Calculated properties

| Compound | Symmetry | Case | Method | Remark | Result |
|---|---|---|---|---|---|
| strontium hafnium phosphide SrHfP2 | R-3m | 1.5 GPa | revPBE | without LO-TO splitting | top optical phonon 325 cm⁻¹ |
| gallium aluminum phosphide GaAl2P3 | P3m1 | ε_biax = -1% in the (11-20) plane | PBEsol | - | lattice constant a 3.839 Å; lattice constant c 9.362 Å; density 2.986 g/cm³; mean distance to the nearest neighbour 2.347 Å; shortest distance from P to its first shell of neighbours 2.344 Å; longest distance from P to its first shell of neighbours 2.359 Å |
| TaWN2 | Pmm2 | - | r2SCAN | - | density of states within about 0.2 eV of the Fermi level 0.379 states/eV per atom; mean Fermi velocity 5.176 10⁵ m/s |
| ZrOSe | F-43m | - | HSE03 | - | theoretical band gap 1.75 eV |
| tantalum phosphide TaP | Fm-3m | - | PBE | - | volume 16.3 Å³ per atom |
| HfZrGe2O8 | Pmmm | ε_biax = +2% in the (001) plane | PBE | - | longest distance from Hf to its first shell of neighbours 2.113 Å; strain normal to the (001) plane -0.681 % |
| cadmium magnesium zinc oxide CdMg2ZnO4 | Amm2 | under biaxial strain of +2.4% in the (001) plane, other dimensions fixed | PBEsol | - | mean distance to the nearest neighbour 2.016 Å; shortest distance from Zn to its first shell of neighbours 2.022 Å; longest distance from Zn to its first shell of neighbours 2.064 Å |
| lithium manganese titanium fluoride LiMnTiF6 | P321 | - | PBE+U | - | largest spin moment on one atom 4.680 μB |